Relaxed structures from a DFT study of a Si vacancy near the interface of Al2O3 on Si(001)

They can include metastable forms and reference structures, such as a clean host or a free molecule. Learned potentials proposed many of the starting structures, and made any amorphous part.

A periodic cell (Al54H4O93Si103, charge -3, net moment 1 μB), relaxed in r2SCAN:
254
Lattice="10.8885 0 0 0 10.8885 0 0.0498 0.3116 31.9149" pbc="T T T"
O 3.934 7.069 0.006
O 9.733 1.806 0.075
O 1.09 4.15 0.335
Si 5.112 5.999 0.494
Si 6.001 10.38 0.478
Si 7.705 8.706 0.585
Si 8.289 2.658 0.666
Si 2.991 8.218 0.716
Si 10.643 0.499 0.771
Si 2.4 3.234 0.836
Si 10.833 5.32 0.775
Si 6.989 6.764 1.708
Si 6.829 1.274 1.837
Si 4.114 4.365 1.941
Si 1.339 6.958 1.867
Si 9.477 9.654 1.863
Si 4.338 9.604 1.989
Si 1.378 1.551 2.085
Si 9.072 4.365 2.271
Si 5.548 2.835 3.116
Si 5.694 8.144 3.245
Si 0.006 8.289 3.249
Si 2.88 0.121 3.254
Si 8.224 0.108 3.342
Si 2.734 5.647 3.321
Si 10.783 2.934 3.378
Si 7.237 4.149 4.224
Si 9.515 6.778 4.456
Si 1.483 9.613 4.548
Si 4.221 1.518 4.574
Si 4.239 6.912 4.612
Si 9.633 1.419 4.709
Si 1.407 4.235 4.662
Si 6.944 9.549 4.671
Si 5.762 5.508 5.742
Si 5.568 0.111 5.944
Si 8.266 2.845 5.938
Si 2.849 2.861 5.94
Si 2.863 8.28 5.95
Si 0.174 0.072 5.971
Si 0.078 5.661 5.955
Si 8.386 8.222 5.952
Si 4.317 4.22 7.197
Si 1.496 1.486 7.32
Si 6.928 1.48 7.32
Si 9.642 4.228 7.294
Si 1.509 6.928 7.33
Si 6.954 6.897 7.267
Si 9.683 9.628 7.324
Si 4.19 9.658 7.318
Si 2.935 5.563 8.614
Si 5.576 8.269 8.639
Si 2.835 0.12 8.694
Si 8.328 0.127 8.667
Si 0.111 2.854 8.661
Si 5.562 2.858 8.654
Si 8.289 5.564 8.678
Si 0.153 8.298 8.691
Si 4.202 1.497 10.016
Si 1.521 4.215 9.978
Si 6.927 4.207 10.039
Si 4.233 6.919 10.043
Si 9.651 6.957 10.026
Si 6.953 9.639 10.005
Si 9.65 1.498 10.071
Si 1.471 9.659 10.083
Si 5.607 0.154 11.336
Si 0.146 5.593 11.33
Si 2.821 2.831 11.367
Si 8.251 2.844 11.423
Si 5.621 5.592 11.424
Si 2.843 8.269 11.396
Si 8.294 8.3 11.414
Si 0.107 0.133 11.461
Si 4.231 4.167 12.678
Si 9.621 4.284 12.68
Si 4.26 9.67 12.652
Si 1.474 1.515 12.806
Si 6.901 1.469 12.824
Si 1.454 6.918 12.767
Si 6.983 6.951 12.84
Si 9.588 9.674 12.837
Si 10.907 2.935 14.033
Si 2.886 5.506 13.989
Si 2.927 10.981 14.026
Si 5.515 2.842 14.146
Si 0.057 8.266 14.138
Si 5.598 8.403 14.078
Si 8.355 5.568 14.197
Si 8.215 0.147 14.269
Si 4.214 6.96 15.249
Si 1.496 4.187 15.349
Si 1.512 9.659 15.337
Si 4.144 1.469 15.54
Si 9.557 1.667 15.519
Si 6.903 4.188 15.502
Si 9.651 6.951 15.67
Si 6.815 9.681 15.702
Si 0.535 0.598 16.369
Si 2.198 2.28 16.524
Si 5.762 5.893 16.612
Si 2.725 8.122 16.586
Si 0.567 5.814 16.718
Si 5.629 0.432 17.049
Si 7.999 2.729 17.019
Si 8.01 8.098 17.011
O 1.634 7.005 17.181
O 6.894 6.9 17.32
O 6.996 1.391 17.511
H 4.977 5.324 17.727
H 0.212 0.302 17.806
O 3.606 8.734 17.791
O 2.198 2.38 18.209
O 0.432 5.062 18.187
O 8.533 8.749 18.404
O 8.303 3.345 18.472
O 5.217 0.392 18.715
Al 1.607 0.861 19.213
Al 1.072 3.635 19.193
O 1.505 10.032 19.311
Al 7.02 0.906 19.376
Al 3.713 8.29 19.444
O 8.783 0.622 19.599
O 2.501 4.688 19.58
O 5.417 7.628 19.613
O 0.35 2.065 19.67
Al 1.152 6.06 19.71
O 5.416 4.705 19.836
O 7.915 5.622 19.859
Al 8.645 9.652 19.92
Al 6.253 6.169 20.018
O 2.243 7.483 20.016
Al 7.634 3.783 20.117
O 10.684 7.218 20.094
O 6.584 2.306 20.313
O 6.912 10.186 20.323
Al 4.433 0.234 20.377
Al 0.851 8.787 20.362
O 2.883 1.07 20.473
Al 9.836 1.619 20.608
Al 3.895 4.438 20.565
O 0.281 4.687 20.558
Al 9.111 6.651 20.693
O 4.276 9.429 20.686
O 10.158 9.632 20.815
Al 6.013 8.742 20.955
O 8.063 8.116 21.09
O 9.067 3.149 21.157
O 4.119 3.044 21.623
O 6.103 6.607 21.788
O 5.214 0.747 21.906
O 10.592 0.946 22.043
Al 2.794 1.906 22.031
O 3.397 5.502 22.004
Al 5.84 2.514 22.052
O 6.921 4.063 22.061
Al 10.421 4.449 22.116
O 1.358 9.214 22.128
O 9.074 5.708 22.227
O 1.514 3.124 22.372
Al 10.624 10.047 22.52
Al 4.643 6.477 22.746
O 6.193 9.147 22.732
O 7.35 1.682 22.914
Al 8.188 8.454 22.889
Al 6.649 10.944 22.896
Al 8.313 3.132 22.968
Al 2.154 4.657 22.967
O 0.701 5.618 23.054
Al 7.206 5.586 23.095
O 9.975 8.309 23.188
O 2.156 0.904 23.321
O 3.956 7.97 23.26
O 8.331 10.228 23.252
O 10.059 3.192 23.435
Al 2.4 8.769 23.426
Al 0.419 1.836 23.494
O 5.265 2.748 23.967
O 5.464 5.581 23.992
Al 10.878 6.994 23.956
O 7.634 7.16 23.963
O 10.732 10.824 24.248
O 7.94 4.362 24.312
Al 4.953 9.195 24.267
O 2.953 4.162 24.44
O 5.705 10.844 24.487
O 1.431 7.853 24.596
Al 4.719 4.219 24.709
O 3.174 9.777 24.718
Al 9.108 10.512 24.844
Al 2.113 0.459 25.087
Al 5.053 1.439 25.092
O 1.019 2.079 25.277
O 10.228 6.164 25.371
Al 8.846 5.068 25.61
O 5.674 8.295 25.629
O 3.419 1.589 25.687
Al 7.369 7.695 25.654
O 8.513 9.074 25.699
Al 2.288 3.173 25.864
O 8.51 0.651 26.167
Al 1.946 8.464 26.227
O 4.451 4.355 26.483
O 7.698 6.114 26.45
O 1.407 10.253 26.462
O 5.843 2.037 26.568
O 1.798 4.924 26.599
O 3.42 7.455 26.747
O 9.835 4.238 26.84
Al 0.226 5.773 26.958
Al 3.364 5.723 27.067
Al 7.328 1.403 27.194
O 0.74 7.553 27.205
Al 5.144 8.127 27.401
Al 8.181 9.773 27.368
O 2.699 2.902 27.728
Al 4.687 2.871 27.693
O 7.204 8.299 27.661
Al 0.377 10.897 27.794
O 9.889 9.756 27.945
Al 9.627 3.005 28.049
O 7.913 2.67 28.216
O 5.595 6.551 28.226
Al 7.572 6.603 28.184
O 7.007 10.902 28.199
O 10.577 1.556 28.349
O 4.64 9.461 28.327
Al 10.583 8.173 28.513
O 9.379 6.928 28.58
O 0.457 5.291 28.727
O 4.378 1.372 28.778
Al 1.847 4.236 28.833
O 3.27 5.303 28.834
Al 2.649 1.587 28.991
O 5.556 3.794 28.954
O 1.759 10.978 28.98
Al 5.404 10.767 29.123
O 7.91 5.239 29.288
Al 4.951 5.422 29.414
Al 7.226 3.663 29.594
O 9.857 3.562 29.713
Al 9.749 5.446 29.707
O 1.585 2.77 29.877
O 0.497 8.666 29.897
Al 10.805 2.176 30.31
Al 1.325 10.012 30.454
O 5.667 10.917 30.82
O 5.507 5.578 30.996
O 0.346 0.525 31.083
H 8.229 8.806 31.086
O 7.521 3.206 31.203
O 10.122 5.974 31.304
O 2.547 9.634 31.548
H 3.151 2.99 31.555

A periodic cell (Al54H4O93Si103, charge -2), relaxed in r2SCAN:
254
Lattice="10.8885 0 0 0 10.8885 0 0.0498 0.3116 31.9149" pbc="T T T"
O 4.022 7.074 0.111
Si 8.44 2.552 0.538
Si 0.176 5.274 0.533
Si 2.569 3.203 0.603
Si 5.072 5.901 0.595
Si 6.07 10.28 0.553
Si 10.684 0.339 0.657
Si 3.035 8.237 0.728
Si 7.712 8.472 0.886
Si 6.897 1.322 1.811
Si 1.35 6.945 1.81
Si 1.415 1.555 1.875
Si 9.494 4.22 1.865
Si 9.485 9.615 1.929
Si 4.043 4.328 1.98
Si 4.312 9.653 2.017
Si 6.7 6.674 2.168
Si 5.641 2.982 3.108
Si 2.867 0.205 3.186
Si 0.013 2.905 3.209
Si 10.832 8.199 3.245
Si 8.222 0.15 3.342
Si 2.695 5.684 3.318
Si 5.503 8.262 3.442
Si 7.132 4.854 4.112
Si 4.224 1.63 4.516
Si 9.351 6.765 4.547
Si 1.373 9.707 4.492
Si 9.572 1.596 4.615
Si 1.352 4.274 4.617
Si 4.034 7.023 4.722
Si 6.897 9.662 4.712
Si 8.217 3.171 5.731
Si 5.574 5.665 5.833
Si 0.07 0.207 5.91
Si 5.517 0.245 5.938
Si 2.808 2.933 5.902
Si 0.025 5.689 5.951
Si 8.296 8.314 5.998
Si 2.706 8.446 5.978
Si 6.903 1.707 7.186
Si 4.199 4.311 7.221
Si 1.442 1.561 7.274
Si 9.58 4.306 7.292
Si 1.399 7.036 7.319
Si 6.851 7.008 7.311
Si 9.618 9.75 7.301
Si 4.136 9.769 7.304
Si 8.252 0.286 8.586
Si 0.057 2.92 8.633
Si 5.512 2.964 8.62
Si 2.832 5.666 8.608
Si 2.774 0.211 8.673
Si 8.221 5.653 8.667
Si 0.058 8.399 8.683
Si 5.5 8.388 8.658
Si 4.155 1.588 9.98
Si 9.593 1.575 10.042
Si 1.442 4.302 9.962
Si 6.869 4.292 10.026
Si 4.16 7.006 10.033
Si 9.575 7.045 10.015
Si 6.895 9.78 9.966
Si 1.416 9.737 10.059
Si 5.543 0.25 11.325
Si 2.773 2.918 11.339
Si 0.071 5.674 11.32
Si 0.045 0.198 11.437
Si 8.197 2.919 11.404
Si 5.558 5.67 11.408
Si 2.781 8.352 11.39
Si 8.224 8.403 11.386
Si 4.209 9.748 12.64
Si 4.188 4.232 12.67
Si 9.567 4.348 12.671
Si 1.402 6.984 12.75
Si 6.851 1.543 12.81
Si 1.428 1.579 12.766
Si 6.924 7.031 12.814
Si 9.542 9.735 12.821
Si 2.877 0.16 14.033
Si 10.859 2.988 14.027
Si 2.839 5.567 13.984
Si 10.898 8.323 14.141
Si 5.544 8.47 14.078
Si 5.472 2.912 14.157
Si 8.293 5.624 14.194
Si 8.163 0.194 14.25
Si 4.174 7.01 15.243
Si 1.46 4.23 15.34
Si 1.47 9.713 15.344
Si 9.517 1.695 15.5
Si 6.863 4.234 15.534
Si 4.116 1.521 15.557
Si 9.617 6.984 15.659
Si 6.782 9.724 15.7
Si 0.482 0.64 16.386
Si 2.164 2.326 16.565
Si 5.709 5.939 16.636
Si 2.697 8.169 16.604
Si 0.536 5.839 16.732
Si 7.991 8.132 17.004
Si 5.599 0.462 17.095
Si 7.982 2.742 17.053
O 1.587 7.054 17.134
O 6.862 6.949 17.279
O 6.975 1.406 17.519
H 0.171 0.356 17.819
H 4.921 5.394 17.761
O 3.608 8.723 17.809
O 2.154 2.383 18.234
O 0.457 5.064 18.176
O 8.541 8.766 18.377
O 8.344 3.326 18.495
O 5.197 0.392 18.741
Al 1.597 0.856 19.269
Al 0.998 3.634 19.259
O 1.476 10.031 19.284
Al 7.023 0.867 19.42
Al 3.738 8.241 19.461
O 8.781 0.58 19.611
O 5.43 7.571 19.643
O 0.329 2.037 19.714
O 2.433 4.653 19.675
O 5.342 4.691 19.841
Al 1.135 6.048 19.756
O 7.914 5.557 19.892
Al 8.647 9.59 19.939
O 2.243 7.465 19.998
Al 6.249 6.1 20.09
O 10.683 7.218 20.096
Al 7.698 3.727 20.182
O 6.599 2.285 20.326
O 6.915 10.124 20.305
Al 4.418 0.217 20.432
Al 0.852 8.778 20.363
O 2.867 1.054 20.512
O 0.127 4.716 20.514
Al 3.861 4.401 20.628
Al 9.831 1.537 20.661
Al 9.157 6.539 20.738
O 4.28 9.4 20.685
O 10.163 9.611 20.82
Al 6.016 8.701 20.968
O 8.097 8.047 21.09
O 9.1 3.072 21.209
O 4.115 2.994 21.671
O 6.136 6.55 21.831
O 5.263 0.701 21.919
Al 2.696 1.951 22.044
O 10.577 0.875 22.089
Al 5.853 2.477 22.102
O 6.951 4.013 22.078
O 3.423 5.48 22.05
O 1.364 9.177 22.13
O 1.478 3.239 22.241
Al 10.529 4.337 22.167
O 9.11 5.616 22.281
Al 10.605 9.972 22.543
O 6.21 9.099 22.73
Al 4.687 6.417 22.798
O 7.396 1.625 22.919
Al 8.2 8.374 22.896
Al 6.685 10.893 22.907
Al 8.349 3.082 23.008
Al 2.199 4.641 23.033
Al 7.239 5.521 23.139
O 0.741 5.592 23.065
O 9.993 8.246 23.198
O 8.357 10.152 23.239
O 2.059 0.954 23.328
O 3.989 7.909 23.262
Al 2.43 8.703 23.408
O 10.093 3.097 23.507
Al 0.319 1.653 23.648
O 5.359 2.717 24.006
O 5.498 5.511 24.031
Al 10.897 6.936 23.983
O 7.64 7.107 23.993
Al 4.976 9.157 24.265
O 10.691 10.769 24.282
O 2.997 4.006 24.44
O 7.968 4.297 24.35
O 5.791 10.784 24.511
O 1.474 7.798 24.598
O 3.233 9.79 24.586
Al 4.748 4.162 24.781
Al 9.068 10.442 24.86
Al 2.191 0.38 25.076
Al 5.123 1.383 25.099
O 1.017 1.938 25.398
O 10.246 6.091 25.378
O 3.475 1.49 25.587
Al 8.857 5.032 25.645
Al 7.342 7.64 25.687
O 5.638 8.231 25.652
O 8.5 9.011 25.713
Al 2.308 3.067 25.92
O 8.517 0.595 26.18
Al 1.941 8.313 26.268
O 1.472 10.115 26.425
O 4.497 4.347 26.549
O 1.812 4.841 26.503
O 7.69 6.056 26.481
O 5.855 1.969 26.614
O 9.866 4.211 26.885
O 3.402 7.327 26.854
Al 0.294 5.63 26.959
Al 7.345 1.335 27.223
Al 3.281 5.563 27.201
O 0.715 7.43 27.186
Al 5.114 8.045 27.444
Al 8.204 9.702 27.391
O 2.866 2.732 27.641
Al 4.709 2.819 27.739
O 7.195 8.246 27.66
Al 0.439 10.818 27.73
O 9.936 9.685 27.935
Al 9.69 2.939 28.046
O 7.97 2.616 28.205
Al 7.556 6.559 28.212
O 7.054 10.838 28.245
O 5.619 6.512 28.341
O 10.587 1.45 28.357
O 4.66 9.398 28.377
Al 10.609 8.089 28.498
O 9.34 6.921 28.618
O 0.513 5.302 28.786
O 4.466 1.312 28.915
Al 2.716 1.57 28.945
O 1.825 10.945 28.905
O 5.586 3.753 29.001
O 3.251 5.204 29.021
Al 5.452 10.688 29.178
O 7.938 5.172 29.297
Al 4.981 5.362 29.504
Al 7.262 3.59 29.557
Al 9.746 5.415 29.642
O 9.96 3.498 29.709
Al 1.745 4.486 29.737
O 0.66 8.549 29.809
O 1.632 2.659 29.911
Al 10.843 1.982 30.186
Al 1.473 9.912 30.338
O 5.829 10.71 30.878
O 0.424 0.334 31.016
O 5.554 5.544 31.1
O 7.568 3.111 31.153
O 10.285 6.046 31.156
H 8.165 8.323 31.433
H 3.52 2.935 31.479
O 2.676 9.59 31.478
O 1.622 4.652 31.599
O 9.767 1.847 31.805

A periodic cell (Al54H4O93Si103, charge -2), relaxed in r2SCAN:
254
Lattice="10.8885 0 0 0 10.8885 0 0.0498 0.3116 31.9149" pbc="T T T"
O 3.935 7.067 0.018
O 9.725 1.796 0.082
O 1.094 4.154 0.337
Si 5.109 5.994 0.503
Si 5.994 10.379 0.481
Si 7.703 8.708 0.586
Si 8.283 2.648 0.667
Si 2.989 8.217 0.721
Si 10.637 0.492 0.775
Si 2.401 3.234 0.837
Si 10.835 5.321 0.774
Si 6.99 6.766 1.71
Si 6.822 1.272 1.842
Si 4.11 4.364 1.949
Si 1.333 6.959 1.87
Si 9.47 9.652 1.868
Si 4.334 9.603 1.993
Si 1.375 1.55 2.082
Si 9.069 4.357 2.256
Si 5.547 2.837 3.119
Si 5.691 8.143 3.246
Si 10.883 8.284 3.25
Si 2.874 0.121 3.253
Si 8.217 0.105 3.343
Si 2.726 5.646 3.322
Si 10.777 2.931 3.374
Si 7.238 4.157 4.222
Si 9.498 6.78 4.461
Si 1.475 9.61 4.543
Si 4.215 1.52 4.571
Si 4.233 6.911 4.609
Si 9.626 1.418 4.705
Si 1.397 4.235 4.658
Si 6.935 9.549 4.673
Si 5.756 5.506 5.735
Si 5.558 0.112 5.94
Si 8.258 2.845 5.933
Si 2.84 2.863 5.935
Si 0.066 5.659 5.95
Si 2.855 8.279 5.943
Si 0.166 0.07 5.965
Si 8.376 8.225 5.954
Si 4.309 4.222 7.189
Si 1.487 1.486 7.31
Si 6.919 1.481 7.312
Si 9.633 4.226 7.287
Si 1.5 6.926 7.319
Si 6.943 6.896 7.261
Si 9.675 9.63 7.319
Si 4.18 9.657 7.31
Si 5.554 2.859 8.644
Si 2.927 5.564 8.604
Si 5.565 8.268 8.629
Si 2.825 0.119 8.684
Si 8.318 0.128 8.658
Si 0.101 2.853 8.651
Si 8.278 5.562 8.669
Si 0.144 8.295 8.681
Si 4.194 1.497 10.002
Si 1.511 4.215 9.964
Si 6.917 4.206 10.031
Si 4.223 6.919 10.033
Si 9.643 6.952 10.014
Si 6.942 9.64 9.993
Si 9.639 1.498 10.06
Si 1.461 9.656 10.071
Si 5.595 0.154 11.327
Si 0.135 5.589 11.322
Si 0.091 0.126 11.45
Si 2.814 2.832 11.356
Si 8.243 2.845 11.417
Si 5.609 5.59 11.417
Si 2.834 8.272 11.39
Si 8.281 8.297 11.403
Si 4.248 9.675 12.649
Si 4.221 4.167 12.674
Si 9.615 4.28 12.678
Si 1.462 1.51 12.785
Si 6.891 1.467 12.812
Si 1.444 6.917 12.755
Si 6.97 6.95 12.83
Si 9.575 9.668 12.827
Si 10.895 2.928 14.045
Si 2.878 5.508 13.997
Si 2.912 10.981 14.039
Si 5.506 2.847 14.147
Si 0.042 8.262 14.141
Si 5.586 8.405 14.085
Si 8.344 5.563 14.205
Si 8.202 11.023 14.265
Si 4.201 6.963 15.257
Si 1.486 9.663 15.345
Si 1.484 4.19 15.356
Si 4.138 1.474 15.549
Si 9.542 1.65 15.523
Si 6.888 4.188 15.514
Si 9.64 6.946 15.676
Si 6.806 9.677 15.711
Si 0.516 0.598 16.396
Si 2.195 2.289 16.567
Si 5.743 5.89 16.633
Si 2.71 8.129 16.605
Si 0.551 5.805 16.745
Si 7.984 2.725 17.045
Si 8.006 8.099 17.029
Si 5.61 0.428 17.086
O 1.617 7.004 17.168
O 6.888 6.9 17.304
O 6.981 1.385 17.521
H 0.215 0.318 17.834
H 4.961 5.326 17.752
O 3.597 8.732 17.805
O 2.19 2.366 18.239
O 0.431 5.05 18.204
O 8.531 8.749 18.414
O 8.29 3.349 18.487
O 5.19 0.393 18.734
Al 1.054 3.636 19.241
Al 1.598 0.859 19.272
O 1.495 10.032 19.313
Al 7.011 0.901 19.409
Al 3.716 8.281 19.461
O 8.773 0.62 19.616
O 2.488 4.681 19.606
O 5.42 7.627 19.611
O 0.332 2.063 19.686
Al 1.146 6.058 19.749
O 5.399 4.709 19.846
O 7.905 5.624 19.875
Al 8.636 9.645 19.941
Al 6.242 6.166 20.046
O 2.237 7.482 20.018
Al 7.625 3.785 20.149
O 10.678 7.217 20.109
O 6.572 2.308 20.326
O 6.897 10.173 20.317
Al 4.423 0.225 20.415
Al 0.845 8.789 20.38
O 2.875 1.065 20.511
Al 9.821 1.615 20.635
Al 3.886 4.439 20.593
O 0.259 4.69 20.576
Al 9.105 6.646 20.718
O 4.272 9.417 20.704
O 10.154 9.635 20.824
Al 6.011 8.727 20.979
O 8.06 8.118 21.105
O 9.057 3.145 21.174
O 4.114 3.043 21.641
O 6.086 6.627 21.801
O 5.217 0.743 21.925
O 3.388 5.508 22.02
O 10.595 0.943 22.055
Al 2.783 1.919 22.064
Al 5.833 2.514 22.078
O 6.913 4.068 22.07
Al 10.422 4.447 22.149
O 1.354 9.218 22.138
O 9.067 5.701 22.245
O 1.503 3.138 22.377
Al 10.615 10.046 22.538
O 6.194 9.152 22.749
Al 4.632 6.482 22.77
O 7.347 1.685 22.925
Al 8.182 8.457 22.912
Al 6.648 10.946 22.925
Al 8.308 3.134 22.989
Al 2.149 4.663 22.991
O 0.696 5.625 23.07
Al 7.199 5.586 23.12
O 9.97 8.31 23.198
O 2.146 0.914 23.346
O 3.95 7.977 23.276
O 8.334 10.233 23.26
Al 2.395 8.78 23.445
Al 0.405 1.821 23.527
O 10.052 3.185 23.454
O 5.262 2.745 23.98
O 5.46 5.575 24.001
Al 10.873 7 23.98
O 7.627 7.16 23.978
O 7.934 4.36 24.327
Al 4.947 9.2 24.289
O 10.721 10.835 24.26
O 2.952 4.153 24.449
O 5.708 10.846 24.509
O 1.426 7.865 24.612
Al 4.715 4.216 24.728
O 3.177 9.792 24.724
Al 9.1 10.519 24.86
Al 2.119 0.465 25.114
Al 5.052 1.441 25.113
O 1.014 2.079 25.301
O 10.218 6.166 25.385
Al 8.838 5.067 25.629
O 5.666 8.292 25.642
O 3.42 1.597 25.711
Al 7.362 7.695 25.674
O 8.502 9.079 25.706
Al 2.279 3.182 25.886
O 8.507 0.66 26.179
Al 1.936 8.46 26.251
O 4.439 4.356 26.497
O 7.686 6.109 26.463
O 1.403 10.251 26.473
O 5.842 2.045 26.582
O 1.79 4.932 26.591
O 3.412 7.455 26.761
O 9.831 4.236 26.853
Al 0.22 5.768 26.973
Al 3.349 5.723 27.083
Al 7.324 1.405 27.209
O 0.732 7.549 27.22
Al 5.134 8.124 27.415
Al 8.174 9.771 27.381
O 2.685 2.909 27.748
Al 4.677 2.871 27.706
O 7.202 8.295 27.669
Al 0.37 10.893 27.806
O 9.883 9.752 27.955
Al 9.622 3.003 28.061
O 7.909 2.67 28.23
O 5.59 6.552 28.242
Al 7.564 6.598 28.198
O 6.999 10.9 28.207
O 4.631 9.461 28.336
O 10.569 1.552 28.367
Al 10.573 8.169 28.527
O 9.375 6.919 28.586
O 0.456 5.283 28.74
O 4.37 1.371 28.785
Al 1.843 4.231 28.873
O 3.26 5.305 28.85
Al 2.641 1.582 29.003
O 5.547 3.793 28.966
O 1.752 10.973 28.989
Al 5.396 10.767 29.13
O 7.903 5.236 29.302
Al 4.944 5.421 29.426
Al 7.216 3.662 29.603
O 9.854 3.558 29.727
Al 9.743 5.44 29.715
O 1.58 2.758 29.902
O 0.489 8.658 29.912
Al 10.795 2.163 30.312
Al 1.321 10.004 30.461
O 5.659 10.918 30.827
O 5.503 5.57 31.008
O 0.337 0.513 31.091
H 8.228 8.807 31.088
O 7.511 3.198 31.21
O 10.119 5.977 31.309
H 3.161 2.996 31.559
O 2.546 9.633 31.555
